Computed values

compound  symmetry  case  functional  result
ZrPt4S7Se3  P3m1  under biaxial strain of +0.8% in the (0001) plane  rev-vdW-DF2  average DOS within approximately ±0.4 eV of the Fermi level 0.161 states/eV per atom; E_strained − E_unstrained 1.461 meV/atom; half-trace of the in-plane stress tensor (compression negative) 1.519 GPa
FrNa2LiCu2P2  C2/m  at 3 GPa  PBEsol  maximum first-shell P–neighbour separation r_max 2.410 Å; relative volume change -13.06 %
CdBi2S4  R-3m  -  r2SCAN+D3(BJ)  V/N 24 Å³ per atom
In2ZrCl6  P-31m  at 3 GPa  r2SCAN+rVV10  calculated energy gap 1.7 eV
Mn2V3AlS8  R-3m  constrained to the Mn2Cr3AlS8 lattice  LDA  total magnetic moment per atom 0.3 μ_B/atom
FeCo2Al3  I4/mmm  -  PBEsol  V/N 11 Å³ per atom
HfPd6Al  Amm2  -  PBEsol  average DOS within approximately ±0.4 eV of the Fermi level 0.506 states/eV per atom
V2B2C  Cmcm  -  PBE  total magnetic moment per atom 0.0 μ_B/atom